| Crystal | Space group | System | Method | Remark | Result |
|---|---|---|---|---|---|
| Ta2Si | I4/mcm | Si vacancy | RPBE + transition-state theory with r2SCAN vibrations | the same calculation in r2SCAN missed its lab check on diffusion in compounds; a lower path may exist | log10 of the defect diffusivity in the basal plane in cm²/s at 300 °C -56.4 |
| O vacancy near the amorphous SiO₂/amorphous InGaZnO₄ interface (model 2) | - | 5.5 Å deep in the a-InGaZnO₄ layer measured from interface 2, bonded to 3 Ga and 1 In | HSE06 | one site in one model; one charge is only metastable; the glass itself may hold the carrier; not converged with the cell's size; a lower structure may be missing; this method missed its lab check; includes rebonding | 1D configuration coordinate offset ΔQ, charge states +2/0 18.8 amu^½ Å |